{"formula": "BaLa2ZnS5", "sg": "I4/mcm", "xc": "DFT-r2SCAN", "mass-specific isochoric heat capacity at 298 K [kJ/(kg K)]": 0.328}
{"formula": "BiRuS", "sg": "P21/c", "xc": "DFT-r2SCAN", "V/N [A^3/atom]": 20}
{"formula": "ScAgP₂S₆", "sg": "P3̄1c", "xc": "r2SCAN+rVV10", "Ag c-axis RMS displacement at 298 K [Å]": 0.317, "rms displacement of Ag perpendicular to c at 298 K [Å]": 0.198, "Sc c-axis RMS displacement at 298 K [Å]": 0.126, "rms displacement of Sc perpendicular to c at 298 K [Å]": 0.097, "P c-axis RMS displacement at 298 K [Å]": 0.109, "rms displacement of P perpendicular to c at 298 K [Å]": 0.094}
{"formula": "otavite (CdCO₃)", "sg": "R3̄c", "xc": "DFT-r2SCAN", "E_above_hull [meV per atom]": 0.0, "crystal binding energy relative to isolated atoms [eV atom⁻¹]": 4.95, "density [g cm⁻³]": 4.98, "measured": "density 5.024 g/cm³ (otavite, from X-ray cell)"}